First-principles data

La2Ni3P4 (P-4m2)
functional: PET-OMat-S (machine-learned potential)
lowest Γ-point phonon frequency excluding acoustic modes (imaginary reported as negative): 89.77 1/cm

K2AcSbTe4 (P2/m)
functional: r²SCAN
lowest Γ-point phonon frequency excluding acoustic modes (imaginary reported as negative): -37.45 1/cm
mean electronic dielectric constant ε∞: 7.643
directionally averaged long-wavelength refractive index: 2.765

GeC (P42/mnm)
functional: PBEsol
lowest Γ-point phonon frequency excluding acoustic modes (imaginary reported as negative): 74.29 1/cm

orthorhombic AlGa5N4Sb2 (Pmm2, no. 25)
functional: PBEsol
lowest Γ-point phonon frequency excluding acoustic modes (imaginary reported as negative): -293.1 1/cm

Mo2SiGe3 (Cm)
functional: PET-OMAD-S (machine-learned potential)
lowest Γ-point phonon frequency excluding acoustic modes (imaginary reported as negative): 151.0 1/cm

monoclinic HgAgPSe4 (Pc, no. 7)
functional: PBEsol
lowest Γ-point phonon frequency excluding acoustic modes (imaginary reported as negative): 30.19 1/cm

CuAu-ordered InCuS2, (110) biaxial strain, ε∥ = +3%, ε⊥ = 0
functional: SevenNet-l3i5+D3(BJ) (machine-learned potential)
lowest Γ-point phonon frequency excluding acoustic modes (imaginary reported as negative): 64.74 1/cm

MgTiZnPt (F-43m)
functional: MACE-MPA-0 (machine-learned potential)
lowest Γ-point phonon frequency excluding acoustic modes (imaginary reported as negative): 88.37 1/cm